Calculated properties

## cubic CdMg3Te4 (P-43m), copper dopant on a cadmium site, ordered alloy
r2SCAN+rVV10 with HSE06 band edges results
remark: such peaks were too low in GaN; this method missed its lab check on levels
emission peak if radiative (electron capture at charge 0): 1.64 eV